Simulation summary

Formula & Symmetry & Case & Functional & Change in total cell magnetization due to one vacancy [Bohr magnetons] \\
\hline
AgCu$_{2}$GeTe$_{4}$ & I$\bar{4}$2m, tetragonal & neutral point defect v$_\text{Te}$ & r2SCAN+rVV10 & 0.00 \\